formula	space group	case	theory	remark	highest Γ-point phonon frequency [cm^-1]
Mg2TeS	P-4m2	-	PET-OMat-S (machine-learned potential)	without LO-TO splitting	292
CsLaS2	R-3m, rhombohedral	(0001) biaxial strain, ε∥ = +3%, ε⊥ = 0	PBE	without LO-TO splitting	221
NbVWSe8	Cm, monoclinic	-	PET-MAD-S 1.6 (machine-learned potential)	doubtful: it relaxed to a cell whose proportions differ from the given one's by over 8%; without LO-TO splitting	458
SbAs	R3m, rhombohedral	sheared by +4.5% between the [11-20] and [0001] axes	r²SCAN	without LO-TO splitting	197